{"formula": "amorphous SiO2 with 4.1 OH/nm²", "case": "reaction Mo(CO)6 → Mo(CO)5* + CO at a full inhibitor layer of butyltrihydroxysilane (bound by Si(nBu)(OH)3 + H* → SiC4H11O2* + H2O; 2.8 per nm²), 1.45 nm² cell", "xc": "ωB97M-V//r2SCAN+rVV10", "remark": "not checked against measurements; from a constrained structure, not a true saddle; one patch of a glass that a learned potential made; the slab has a lower form", "saddle-point energy relative to the isolated reactants [eV]": 0.89, "energy barrier with respect to the adsorbed state [eV]": 1.61, "TS energy on the inhibited surface relative to that on the uninhibited surface, each at its best site [eV]": 0.67}
{"formula": "pristine Ru(0001)", "case": "reaction HfCpCl3 → Hf(C5H5)Cl2* + Cl* (HfCpCl3 = trichloro(cyclopentadienyl)hafnium) at a full inhibitor layer of acetic acid (bound by AcOH → C2H3O2* + ½ H2; 7.6 per nm²), less one molecule per cell,, 1.57 nm² cell", "xc": "r2SCAN+rVV10", "remark": "not checked against measurements; from a constrained structure, not a true saddle; the inhibitors move aside, over an unknown barrier", "saddle-point energy relative to the isolated reactants [eV]": 2.27, "energy barrier with respect to the adsorbed state [eV]": 2.71, "TS energy on the inhibited surface relative to that on the uninhibited surface, each at its best site [eV]": 5.15}
{"formula": "a-Si3N4 with an areal density of 4.3 per nm² for NH2 and 4.3 per nm² for NH", "case": "reaction [C6H4N3]* + Ru(tmm)(CO)3 → [C6H4N3]Ru(tmm)(CO)2* + CO (Ru(tmm)(CO)3 = tricarbonyl(trimethylenemethane)ruthenium) at a full inhibitor layer of benzotriazole (bound by benzotriazole + NH2* → C6H4N3* + NH3; 3.4 per nm²), less one molecule per cell,, 1.16 nm² cell", "xc": "r2SCAN+rVV10", "remark": "not checked against measurements; from a constrained structure, not a true saddle; its edge-sharing tetrahedra may be unusually reactive; one patch of a glass that a learned potential made; the slab has a lower form", "saddle-point energy relative to the isolated reactants [eV]": 1.26, "energy barrier with respect to the adsorbed state [eV]": 2.00}